| Formula | Case | Functional | Remark | ⁷¹Ga quadrupolar coupling constant C_Q [MHz] |
|---|---|---|---|---|
| a-InGaO (In:Ga = 1:5) | Ga atom (bonded to 4 O; 3.81 Å from the defect) at an O vacancy holding two H (charge 0; as two H on metals; the missing O was bonded to 3 Ga; nearest metals Ga at 1.9 Å, Ga at 2.0 Å, Ga at 2.1 Å, Ga at 3.7 Å and Ga at 3.9 Å) | HSE06 on r²SCAN geometries | such values missed their lab check; a learned potential made the glass | -15.2 |
| a-GaZnO (Ga:Zn = 1:5) | Ga atom (bonded to 4 O; 3.07 Å from the defect) at interstitial H (charge -1; as H on metal; nearest metals Zn at 1.7 Å, Zn at 1.8 Å, Zn at 2.9 Å, Zn at 3.0 Å and Ga at 3.1 Å) | LAK on r²SCAN geometries | such values missed their lab check; a learned potential made the glass; usually not the lowest form at this charge | -12.4 |
| Ga2O3 in the amorphous phase | Ga atom (bonded to 5 O; to 4 O without the defect; 3.79 Å from the defect) at an O vacancy with one H 3.0 Å away (charge -1; as H on metal; the missing O was bonded to 3 Ga; the metals nearest to the vacant site are Ga at 1.5 Å, Ga at 1.8 Å, Ga at 2.3 Å, Ga at 3.2 Å and Ga at 3.5 Å) | HSE06 on r²SCAN geometries | such values missed their lab check; a learned potential made the glass; metals trap two of the electrons | 16.7 |
| amorphous InGaZnO_x (In/Ga/Zn molar ratio 1/1/2) | Ga atom (bonded to 4 O; 3.55 Å from the defect) at an O vacancy (charge +2; the missing O was bonded to 1 In and 2 Zn; nearest metals Zn at 2.0 Å, Zn at 2.4 Å, In at 2.7 Å, Ga at 3.1 Å and Ga at 3.5 Å) | HSE06 on r²SCAN geometries | such values missed their lab check; a learned potential made the glass | -8.7 |